Task: estimate the ωB97M-V/SMD//B3LYP-D4 result for the oxidation of the SiGe model compound SiH(GeH3)F–H at the Si–H bond with HO2⁻ in aqueous solution (3 further explicit waters, etchant at 1 mol/L, multistep oxidation) (remark: this method missed its lab check; probably too high, as this functional overestimates saddles with a long O-O bond).
Answer: Gibbs energy barrier at 25 °C (largest rise from the reactants or any minimum reached first) 74.9 kJ/mol, log10 of the Eyring rate per bond in s⁻¹ (25 °C, 1 mol/L of etchant) -0.3 and log10 of the second-order Eyring rate constant per bond in L mol⁻¹ s⁻¹ (25 °C, dilute limit) 6.1